Calculated properties

ωB97M-V//ωB97X-D3(BJ) gives the gas-phase dissociative electron attachment e⁻ + Pt(MeCp)Me2(NH2) → PtMe2(NH2)⁻ + MeCp (remark: not checked against measurements) a thermochemical reaction threshold ΔE(0 K) of 0.51 eV.

r2SCAN-D4//ωB97X-D3(BJ) predicts that the gas-phase ion-pair formation e⁻ + Y(NH2)(OiPr)2 → Y(OiPr)2⁺ + NH2⁻ + e⁻ (remark: not checked against measurements) has a thermochemical reaction threshold ΔE(0 K) of 8.57 eV.